{"formula": "InGaZnO4 in the amorphous state", "case": "O atom (bonded to 1 In and 2 Ga at 1.84 to 2.22 Å), no defects, quench #7", "xc": "r²SCAN with semicore states", "remark": "such values missed their lab check; a learned potential made the glass", "¹⁷O C_Q [MHz]": 5.05}